Calculated properties

We ran r²SCAN+rVV10 on a surface Ge atom (bonded to 3 Si, and to Pt of the adsorbate; 0.6 Å below the adsorbate-free surface's top heavy atom) beside reacted Pt(MeCp)Me3 (split into C8H13Pt (on Ge and Si) and CH3 (on Si)) on Si0.5Ge0.5(100)-p(2×2) (clean, asymmetric-dimer model) (coverage 0.82 per nm²) (remark: one random arrangement of the alloy; other products may be lower) and found that its smallest bonded Ge–Si distance is 2.41 Å, its max. Ge-Si bond distance is 2.44 Å and its d(Ge–Pt_ads) is 2.41 Å.